{"formula": "Cs3NaPu2O9", "sg": "P-3m1", "xc": "r2SCAN", "magnetic moment [μ_B/atom]": 0.0}
{"formula": "Pd9CuGa2", "sg": "P4/mmm", "xc": "r2SCAN", "volume-normalised absorption cross-section of a small spherical particle in water over 400–700 nm [μm²/μm³]": 17, "volume-normalised absorption cross-section of a small spherical particle in water over 700–1350 nm [μm²/μm³]": 4.1}
{"formula": "orthorhombic CoPO4", "sg": "Pca2_1", "xc": "r²SCAN+U", "energy above hull (E_hull) [meV/atom]": 69, "D_calc [g/cm^3]": 2.85}
{"formula": "tetragonal Nb2Ir2InBi", "sg": "I-42d", "xc": "r²SCAN shifted to the HSE06 gap + spin-orbit coupling", "long-wavelength index of refraction": 4.39, "high-frequency relative permittivity": 19.3, "refractive index at a wavelength of 589 nm": 6.26, "birefringence in the long-wavelength limit": 0.003, "birefringence at 589 nm": 0.097, "photon energy hν at the 1 per micron onset of direct absorption [eV]": 1.49}